Calculated properties

- MgO, Li-Na pair (Li<sub>Mg</sub>–Na<sub>Mg</sub>), in its lowest form at each charge: DD-r2SCAN (remark: the supercell may bias an open shell's anisotropy; not checked against measurements) lowest principal value of the elastic dipole tensor for q = -1, E<sub>F</sub> = E<sub>VBM</sub> (positive = expansive) 4.6 eV, intermediate principal value of the elastic dipole tensor (positive = expansive) for charge state -1, Fermi level at the VBM 7.1 eV, maximum principal elastic dipole, charge -1, E<sub>F</sub> − E<sub>VBM</sub> = 0 (positive for expansion) 9.1 eV
- c-In<sub>2</sub>O<sub>3</sub>, N-Zr pair (N<sub>O</sub>–Zr<sub>In</sub>), in its lowest form at each charge: DD-r2SCAN (remark: the pair may not be bound; not checked against measurements) lowest principal value of the elastic dipole tensor for q = +2, E<sub>F</sub> = E<sub>VBM</sub> (positive = expansive) 0.6 eV, intermediate principal value of the elastic dipole tensor (positive = expansive) for charge state +2, Fermi level at the VBM 5.2 eV, maximum principal elastic dipole, charge +2, E<sub>F</sub> − E<sub>VBM</sub> = 0 (positive for expansion) 9.5 eV
- HfO2 (Pca21), Ta on Hf's site next to interstitial H, in its lowest form at each charge: HSE (remark: the supercell may bias an open shell's anisotropy; not checked against measurements) lowest principal value of the elastic dipole tensor for q = -1, E<sub>F</sub> = E<sub>VBM</sub> (positive = expansive) -1.7 eV, intermediate principal value of the elastic dipole tensor (positive = expansive) for charge state -1, Fermi level at the VBM 0.2 eV, maximum principal elastic dipole, charge -1, E<sub>F</sub> − E<sub>VBM</sub> = 0 (positive for expansion) 11.2 eV
- A-type La<sub>2</sub>O<sub>3</sub>, F-Y pair (F<sub>O</sub>–Y<sub>La</sub>), in its lowest form at each charge: HSE (remark: not checked against measurements) lowest principal value of the elastic dipole tensor for q = -1, E<sub>F</sub> = E<sub>VBM</sub> (positive = expansive) 3.2 eV, intermediate principal value of the elastic dipole tensor (positive = expansive) for charge state -1, Fermi level at the VBM 6.3 eV, maximum principal elastic dipole, charge -1, E<sub>F</sub> − E<sub>VBM</sub> = 0 (positive for expansion) 8.1 eV